Computed values

* trigonal CaPd$_{6}$Bi$_{2}$ (P$\bar{3}$m1, No. 164): r2SCAN meta-GGA electrons per atom (filled shells, Pd 4d) 9.4, band centre from the Fermi level (filled shells, Pd 4d) -2.67 eV, electrons per atom (filled shells, Bi 6s) 1.7, band centre from the Fermi level (filled shells, Bi 6s) -11.51 eV, electrons per atom (filled shells, Bi 6p) 3.4, band centre from the Fermi level (filled shells, Bi 6p) -3.81 eV
* monoclinic Sr$_{2}$AmNbO$_{6}$ (P2$_{1}$/c, No. 14): r2SCAN meta-GGA effective density of valence states at 300 K 1.5e+20 per cm³, distance to the next valence band of its spin 0.00 eV, distance to the valence top of the other spin 2.56 eV
* tetragonal Zr$_{6}$TiIn (P4/mmm, No. 123): r2SCAN meta-GGA resistivity times mean free path along worst axis 23.1 ×10⁻¹⁶ Ω m²
* tetragonal Sr$_{2}$Ca$_{5}$Mg (I4/mmm, No. 139): r2SCAN meta-GGA plasma frequency 2.55 eV, rms Fermi velocity 2.83 ×10⁵ m/s, resistivity times mean free path 24.0 ×10⁻¹⁶ Ω m², lowest plasma frequency 2.00 eV, highest plasma frequency 2.78 eV, resistivity times mean free path along best axis 20.4 ×10⁻¹⁶ Ω m²
* rhombohedral MnPd$_{4}$Cu$_{2}$Te (R$\bar{3}$m, No. 166): r2SCAN meta-GGA electrons per atom (filled shells, Mn 3d) 5.4, band centre from the Fermi level (filled shells, Mn 3d) -3.21 eV, electrons per atom (filled shells, Pd 4d) 9.4, band centre from the Fermi level (filled shells, Pd 4d) -3.13 eV, electrons per atom (filled shells, Cu 3d) 9.8, band centre from the Fermi level (filled shells, Cu 3d) -2.35 eV
* RhPd3Pt4 (I4/mmm): r2SCAN meta-GGA plasma frequency 6.07 eV, rms Fermi velocity 3.74 ×10⁵ m/s, resistivity times mean free path 6.07 ×10⁻¹⁶ Ω m², lowest plasma frequency 5.56 eV, highest plasma frequency 6.31 eV, resistivity times mean free path along best axis 5.67 ×10⁻¹⁶ Ω m²
* cubic NiIrZnSn (F$\bar{4}$3m, No. 216): r2SCAN meta-GGA permittivity at 633 nm (ε1) -1.9, permittivity at 633 nm (ε2) 12
* AgS2 (Cc): r2SCAN meta-GGA electrons per atom (filled shells, Ag 4d) 9.8, band centre from the valence band top (filled shells, Ag 4d) -3.11 eV, electrons per atom (filled shells, S 3p) 4.3, band centre from the valence band top (filled shells, S 3p) -3.65 eV